PBEsol+SOC predicts that HfZrIr2Co2Tl2 in P-4m2 has an electronic DOS in a window of about ±0.2 eV centered on the Fermi energy of 0.406 states/eV per atom, a maximum local spin moment of 0.986 μ_B and a max. abs. orbital moment on a single atom of 0.038 μ_B.

DFT-HSE06 predicts that Si3C4 in C2/m (+3% shear strain between [100] and [010]) has a theoretical energy band gap of 1.38 eV.

DFT-PBEsol gives TlHoSe₂ in R3̄m, no. 166 an average volume per atom of 27.5 Å3/atom.

MS0 predicts that InMgCl₅ in Immm, no. 71 has an enthalpy of formation of -1.36 eV/atom.

DFT-r2SCAN predicts that ZnRu₃Nb₈ in P4/mmm, no. 123 has a theoretical energy band gap of 0.00 eV.

PET-MAD-S 1.6+D3(BJ) (machine-learned potential) predicts that Zn₂Hg₂CdSe₅ in R3m, no. 160 (R3m order with 25% unlike pairs) has an average volume per atom of 26.2 Å3/atom.

DFT-HSE06 gives Cu₁₃Pd₂ in P1̄, no. 2 an electronic DOS in a window of about ±0.4 eV centered on the Fermi energy of 0.248 states/eV per atom.

DFT-HSE06 predicts that rubidium lead bromide (RbPbBr₃) in R3̄c, no. 167 has a ρ of 4.418 g/cm3, a ⟨dNN⟩ of 3.102 Å, an a of 8.357 Å, a c of 19.85 Å and a ⟨dNN⟩ (Rb site, 3-fold coordination) of 3.453 Å.